Computed values

| crystal | space group | system | method | density of states within about 0.4 eV of the Fermi level [states/eV per atom] |
|---|---|---|---|---|
| trigonal TaW3MoN5 | #156 | P-on-N substitution (site 1 of 5), 1/20 substitution | DFT-r2SCAN | 0.421 |